DFT results

r2SCAN+rVV10//rev-vdW-DF2 predicts that the reaction Co(tmeda)Cl2(g) + 1/2 (CH3)3CNH2(g) → Co(s) + 5/6 tmeda(g) + 1/2 CH3C(CH2)NH2(g) + 7/12 C2H4(g) + 1/3 HCN(g) + 2 HCl(g) (tmeda: tetramethylethylenediamine) (remark: this method missed its lab check, putting depositions too far uphill) has a reaction energy from total electronic energies of 3.48 eV, a free energy change of the reaction at 200 °C, 1 bar of each gas of 1.15 eV, a free energy change of the reaction at 300 °C, 1 bar of each gas of 0.75 eV and a free energy change of the reaction at 400 °C, 1 bar of each gas of 0.34 eV.
rev-vdW-DF2 predicts that ZrSi₂(s) formation via ZrI₄(g) + 4 SiH₃N(CH₃)₂(g) → ZrSi₂(s) + 4 CH₃NCH₂(g) + 2 SiI₂(g) + 8 H₂(g) (remark: this method missed its lab check, putting depositions too far uphill) has a reaction energy from total electronic energies of 8.40 eV, a free energy change of the reaction at 200 °C, 1 bar of each gas of 1.95 eV, a free energy change of the reaction at 300 °C, 1 bar of each gas of 0.82 eV and a free energy change of the reaction at 400 °C, 1 bar of each gas of -0.32 eV.
optB88-vdW//rev-vdW-DF2 predicts that the reaction Ru(hfac)2(CO)2(g) + 6 N2O(g) → Ru(s) + 5 CF2O(g) + 7 CO(g) + 6 N2(g) + 2 HF(g) (hfac: hexafluoroacetylacetonate) (remark: this method missed its lab check, putting depositions too far uphill) has a reaction energy from total electronic energies of -6.84 eV, a free energy change of the reaction at 200 °C, 1 bar of each gas of -18.06 eV, a free energy change of the reaction at 300 °C, 1 bar of each gas of -20.17 eV and a free energy change of the reaction at 400 °C, 1 bar of each gas of -22.29 eV.
optB88-vdW//rev-vdW-DF2 gives the reaction MoCp2Cl2(g) + 2 CH3CH(CH3)OH(g) → Mo(s) + 2 CpH(g) + 2 CH3C(CH3)O(g) + 2 HCl(g) (remark: this method missed its lab check, putting depositions too far uphill) a reaction energy from total electronic energies of 2.71 eV, a free energy change of the reaction at 200 °C, 1 bar of each gas of -0.15 eV, a free energy change of the reaction at 300 °C, 1 bar of each gas of -0.66 eV and a free energy change of the reaction at 400 °C, 1 bar of each gas of -1.16 eV.
r2SCAN+rVV10//rev-vdW-DF2 gives the reaction of 2 Ni(PF₃)₄(g) with 4 SiHCl₃(g) to give Ni₂Si(s), 3 SiCl₄(g), 8 PF₃(g) and 2 H₂(g) (remark: this method missed its lab check, putting depositions too far uphill) a reaction energy from total electronic energies of 3.68 eV, a free energy change of the reaction at 200 °C, 1 bar of each gas of -1.75 eV, a free energy change of the reaction at 300 °C, 1 bar of each gas of -2.76 eV and a free energy change of the reaction at 400 °C, 1 bar of each gas of -3.74 eV.
rev-vdW-DF2 predicts that the reaction 17/8 Mo5Si3(s) + Mo(PF3)6(g) → 15/8 Mo3Si(s) + 6 MoP(s) + 9/2 SiF4(g) (remark: this method missed its lab check, putting depositions too far uphill) has a reaction energy from total electronic energies of -16.10 eV, a free energy change of the reaction at 200 °C, 1 bar of each gas of -18.45 eV, a free energy change of the reaction at 300 °C, 1 bar of each gas of -18.89 eV and a free energy change of the reaction at 400 °C, 1 bar of each gas of -19.32 eV.
optB88-vdW//rev-vdW-DF2 predicts that the reaction Ta(CH3)3Cl2(g) + H2(g) + NH3(g) → TaN(s) + 3 CH4(g) + 2 HCl(g) (remark: this method missed its lab check, putting depositions too far uphill) has a reaction energy from total electronic energies of -2.50 eV, a free energy change of the reaction at 200 °C, 1 bar of each gas of -3.40 eV, a free energy change of the reaction at 300 °C, 1 bar of each gas of -3.57 eV and a free energy change of the reaction at 400 °C, 1 bar of each gas of -3.74 eV.
optB88-vdW//rev-vdW-DF2 predicts that the reaction WOF4(g) + 2 HCHO(g) → W(s) + CO2(g) + CO(g) + 4 HF(g) (remark: this method missed its lab check, putting depositions too far uphill) has a reaction energy from total electronic energies of 2.49 eV, a free energy change of the reaction at 200 °C, 1 bar of each gas of 0.61 eV, a free energy change of the reaction at 300 °C, 1 bar of each gas of 0.23 eV and a free energy change of the reaction at 400 °C, 1 bar of each gas of -0.16 eV.
r2SCAN+rVV10//rev-vdW-DF2 predicts that the reaction 3 Ni(s) + SiH4(g) → Ni3Si(s) + 2 H2(g) (remark: not checked against measurements) has a reaction energy from total electronic energies of -1.96 eV, a free energy change of the reaction at 200 °C, 1 bar of each gas of -2.50 eV, a free energy change of the reaction at 300 °C, 1 bar of each gas of -2.59 eV and a free energy change of the reaction at 400 °C, 1 bar of each gas of -2.70 eV.
RPBE//rev-vdW-DF2 gives the reaction of 5 Ti(N(CH₃)₂)4 with 4 SiCl₄, both gaseous, to give solid Ti₅Si₄ plus 20 CH₃NCH₂, 2 H₂ and 16 HCl in the gas phase (remark: this method missed its lab check, putting depositions too far uphill) a reaction energy from total electronic energies of 31.80 eV, a free energy change of the reaction at 200 °C, 1 bar of each gas of 8.40 eV, a free energy change of the reaction at 300 °C, 1 bar of each gas of 4.22 eV and a free energy change of the reaction at 400 °C, 1 bar of each gas of 0.02 eV.
r2SCAN+rVV10//rev-vdW-DF2 gives the reaction 11/5 Ti5Si3(s) + SiH2I2(g) → 19/10 Ti5Si4(s) + TiH2(s) + 1/2 TiI4(g) (remark: this method missed its lab check, putting depositions too far uphill) a reaction energy from total electronic energies of -2.76 eV, a free energy change of the reaction at 200 °C, 1 bar of each gas of -2.14 eV, a free energy change of the reaction at 300 °C, 1 bar of each gas of -2.02 eV and a free energy change of the reaction at 400 °C, 1 bar of each gas of -1.90 eV.
r2SCAN+rVV10//rev-vdW-DF2 gives the reaction NiCl2(g) + 3 SiH2I2(g) → NiSi(s) + 1/2 SiCl4(g) + 3/2 SiI4(g) + 3 H2(g) (remark: this method missed its lab check, putting depositions too far uphill) a reaction energy from total electronic energies of -3.81 eV, a free energy change of the reaction at 200 °C, 1 bar of each gas of -3.80 eV, a free energy change of the reaction at 300 °C, 1 bar of each gas of -3.78 eV and a free energy change of the reaction at 400 °C, 1 bar of each gas of -3.77 eV.
r2SCAN+rVV10//rev-vdW-DF2 gives the reaction 1/2 [Cu(iPr-amd)]2(g) + 2 Al(CH3)3(g) → CuAl(s) + Al(iPr-amd)(CH3)2(g) + 4 CH3(g) (iPr-amd: N,N'-diisopropylacetamidinate) (remark: this method missed its lab check, putting depositions too far uphill) a reaction energy from total electronic energies of 3.77 eV, a free energy change of the reaction at 200 °C, 1 bar of each gas of 1.90 eV, a free energy change of the reaction at 300 °C, 1 bar of each gas of 1.57 eV and a free energy change of the reaction at 400 °C, 1 bar of each gas of 1.25 eV.
rev-vdW-DF2 predicts that the reaction Sc(MeCp)3(g) + SiH3Cl(g) → ScSi(s) + 3 cyclo[C(CH2)CHCHCHCH](g) + 5/2 H2(g) + HCl(g) (remark: this method missed its lab check, putting depositions too far uphill) has a reaction energy from total electronic energies of 6.14 eV, a free energy change of the reaction at 200 °C, 1 bar of each gas of 2.67 eV, a free energy change of the reaction at 300 °C, 1 bar of each gas of 2.06 eV and a free energy change of the reaction at 400 °C, 1 bar of each gas of 1.45 eV.
rev-vdW-DF2 predicts that the reaction Co(EtCp)2(g) + AlH(CH3)2(g) → CoAl(s) + 2 cyclo[C(CHCH3)CHCHCHCH](g) + 1/2 H2(g) + 2 CH4(g) (remark: this method missed its lab check, putting depositions too far uphill) has a reaction energy from total electronic energies of -0.98 eV, a free energy change of the reaction at 200 °C, 1 bar of each gas of -2.50 eV, a free energy change of the reaction at 300 °C, 1 bar of each gas of -2.80 eV and a free energy change of the reaction at 400 °C, 1 bar of each gas of -3.09 eV.
rev-vdW-DF2 gives the reaction Ni(EtCp)2(g) + 2/3 Si3H8(g) → NiSi2(s) + 2 cyclo[C(CHCH3)CHCHCHCH](g) + 11/3 H2(g) (remark: this method missed its lab check, putting depositions too far uphill) a reaction energy from total electronic energies of -0.11 eV, a free energy change of the reaction at 200 °C, 1 bar of each gas of -2.77 eV, a free energy change of the reaction at 300 °C, 1 bar of each gas of -3.24 eV and a free energy change of the reaction at 400 °C, 1 bar of each gas of -3.72 eV.
RPBE//rev-vdW-DF2 predicts that the reaction 11/2 Al(N(CH3)2)3(g) + Ni(CH2CHCH2)Cp(g) → NiAl3(s) + 5/2 AlCp(g) + 12 CH3NCH2(g) + 9/2 HCN(g) + 16 H2(g) (remark: this method missed its lab check, putting depositions too far uphill) has a reaction energy from total electronic energies of 24.56 eV, a free energy change of the reaction at 200 °C, 1 bar of each gas of 0.56 eV, a free energy change of the reaction at 300 °C, 1 bar of each gas of -3.50 eV and a free energy change of the reaction at 400 °C, 1 bar of each gas of -7.58 eV.
r2SCAN+rVV10//rev-vdW-DF2 gives the reaction of 5 Ti(CH₃CH(CH₃)O)4 with 12 SiHCl₃, both gaseous, to give solid Ti₅Si₃ plus 9 SiCl₄, 20 CH₃C(CH₃)O and 16 H₂ in the gas phase (remark: this method missed its lab check, putting depositions too far uphill) a reaction energy from total electronic energies of 32.59 eV, a free energy change of the reaction at 200 °C, 1 bar of each gas of 9.45 eV, a free energy change of the reaction at 300 °C, 1 bar of each gas of 5.41 eV and a free energy change of the reaction at 400 °C, 1 bar of each gas of 1.37 eV.
r2SCAN+rVV10//rev-vdW-DF2 predicts that the reaction 31 Ni(acac)2(g) + 12 SiHCl3(g) + 43 H2(g) → Ni31Si12(s) + 62 CH2CCHCCH(g) + 36 HCl(g) + 124 H2O(g) (acac: acetylacetonate) (remark: this method missed its lab check, putting depositions too far uphill) has a reaction energy from total electronic energies of 264.08 eV, a free energy change of the reaction at 200 °C, 1 bar of each gas of 138.61 eV, a free energy change of the reaction at 300 °C, 1 bar of each gas of 114.09 eV and a free energy change of the reaction at 400 °C, 1 bar of each gas of 89.82 eV.
RPBE//rev-vdW-DF2 predicts that the reaction 8/3 MoSi2(s) + Mo(C6H6)2(g) → 11/3 MoC(s) + 16/3 SiC(s) + 3 CH4(g) (remark: this method missed its lab check, putting depositions too far uphill) has a reaction energy from total electronic energies of -3.21 eV, a free energy change of the reaction at 200 °C, 1 bar of each gas of -4.51 eV, a free energy change of the reaction at 300 °C, 1 bar of each gas of -4.71 eV and a free energy change of the reaction at 400 °C, 1 bar of each gas of -4.90 eV.
optB88-vdW//rev-vdW-DF2 gives the reaction Mo((CH3)3CN)2(N(CH3)2)2(g) + 4 SiH3Cl(g) → MoSi2(s) + (CH3)3CNH2(g) + CH3C(CH2)CH3(g) + 2 CH3NCH2(g) + 2 SiCl2(g) + 13/2 H2(g) + 1/2 N2(g) (remark: this method missed its lab check, putting depositions too far uphill) a reaction energy from total electronic energies of 3.88 eV, a free energy change of the reaction at 200 °C, 1 bar of each gas of -1.78 eV, a free energy change of the reaction at 300 °C, 1 bar of each gas of -2.83 eV and a free energy change of the reaction at 400 °C, 1 bar of each gas of -3.88 eV.
r2SCAN+rVV10//rev-vdW-DF2 predicts that the reaction Pt(MeCp)(CH3)3(g) → Pt(s) + 5 C(s) + 4 CH4(g) (remark: this method missed its lab check, putting depositions too far uphill) has a reaction energy from total electronic energies of -4.99 eV, a free energy change of the reaction at 200 °C, 1 bar of each gas of -6.66 eV, a free energy change of the reaction at 300 °C, 1 bar of each gas of -6.97 eV and a free energy change of the reaction at 400 °C, 1 bar of each gas of -7.27 eV.
optB88-vdW//rev-vdW-DF2 predicts that the reaction 3 Mo((CH3)3CN)2(N(CH3)2)2(g) + 5 SiCl4(g) → Mo3Si(s) + 6 CH3C(CH2)CH3(g) + 6 CH3NCH2(g) + 4 SiCl2(g) + 3 N2(g) + 12 HCl(g) (remark: this method missed its lab check, putting depositions too far uphill) has a reaction energy from total electronic energies of 26.26 eV, a free energy change of the reaction at 200 °C, 1 bar of each gas of 6.68 eV, a free energy change of the reaction at 300 °C, 1 bar of each gas of 3.11 eV and a free energy change of the reaction at 400 °C, 1 bar of each gas of -0.46 eV.
RPBE//rev-vdW-DF2 predicts that the reaction 11/8 Mo5Si3(s) + MoOCl4(g) → 21/8 Mo3Si(s) + 1/2 SiO2(s) + SiCl4(g) (remark: this method missed its lab check, putting depositions too far uphill) has a reaction energy from total electronic energies of -2.65 eV, a free energy change of the reaction at 200 °C, 1 bar of each gas of -2.41 eV, a free energy change of the reaction at 300 °C, 1 bar of each gas of -2.37 eV and a free energy change of the reaction at 400 °C, 1 bar of each gas of -2.33 eV.